Calculated properties

At the HSE06 hybrid DFT level, Al6Cu3Ag in P3m1, #156 shows a D(E) averaged from about 0.4 eV below to about 0.4 eV above E_F of 0.238 states/eV per atom.
At the r2SCAN meta-GGA level, MgZnTe2 in Pnma shows a computed energy band gap of 2.14 eV.
At the HISS level, the (110) surface of AuO in P21/c (10.9 Å film) shows a VBM depth below vacuum of 7.21 eV.
At the PET-OMat-S (machine-learned potential) level, ZnAl in P4/nmm shows a ΔH_f of 0.01 eV per atom.
At the r2SCAN+D4 level, Te replacing Cl (Te_Cl) (site 1 of 2) in AuCs4HCl2 in P2/m, #10 (on 1 of 8 sublattice sites) shows a total spin magnetic moment of the cell of 1 Bohr magnetons and a highest spin magnetic moment among all atomic sites of 0.757 Bohr magnetons.
According to HSE06 hybrid DFT, the (010) facet of BiGa2SbO8 in Cmmm, #65 (10.0 Å thick film) has a computed lowest direct band-gap energy E_dir of 2.050 eV.
According to SCAN+rVV10, Pt3SrSi2 in P6_3/mmc, #194 has a D(E) averaged from about 0.4 eV below to about 0.4 eV above E_F of 0.349 states/eV per atom.
At the r2SCAN meta-GGA level, Ba3CoTa2O9 in P-3m1 shows a D(E) averaged from about 0.4 eV below to about 0.4 eV above E_F of 0.010 states/eV per atom and a highest spin magnetic moment among all atomic sites of 2.673 Bohr magnetons.
According to r2SCAN+rVV10, the (110) surface of K2NaCrF6 in Fm-3m (5.8 Å film) has a VBM depth below vacuum of 5.11 eV.
According to DFT-LDA, In2MgSe4 in I-42m, #121 has a computed lowest direct band-gap energy E_dir of 0.904 eV.
According to DFT (PBEsol), the neutral Ga vacancy (V_Ga) in GaBiSe3 in P-1, #2 (30 atoms/cell) (remark: doubtful: the moment doesn't fit the electron count, so bands are partly filled on this k-mesh) has a total spin magnetic moment of the cell of 0.881 Bohr magnetons and a highest spin magnetic moment among all atomic sites of 0.155 Bohr magnetons.
At the HISS level, the (010) facet of double perovskite OsScCa2O6 (5.6 Å thick film) (remark: not the ground state) shows a magnetic moment of 0.30 μ_B/atom.